First-principles data

At the r2SCAN+U level, Ca₃CoScO₆ in #167 shows an E_f of -3.00 eV/atom.

At the r2SCAN meta-GGA level, AlTa₂O₆ in #136 shows an E_f of -3.07 eV/atom.

At the r2SCAN+rVV10 level, KPrTe₂ in #166 shows an E_f of -1.67 eV/atom.

At the r2SCAN meta-GGA level, AgAlSiS4 in I-4 shows an E_f of -0.84 eV/atom.